Crystal	Theory	Remark	ΔH‡_298 (single step) [kJ/mol]
the gas-phase reaction Al(C2H5)2(EtCp) → Al(C2H5)2(CH3) + cyclo[C(CH2)CHCHCHCH]	rev-vdW-DF2//PBE0-D3(BJ)	the same calculation in ωB97M-V missed its lab check on main-group barriers; a bond opens before this saddle, over an unknown barrier	159.8
the gas-phase reaction Zr(CH3O)(MeCp)2(CH3) → Zr(cyclo[C(CH2)CHCHCHCH])(MeCp)(CH3) + CH3OH	rev-vdW-DF2//PBE0-D3(BJ)	the same calculation in ωB97M-V missed its lab check on main-group barriers; the saddle lies below the separated products	167.6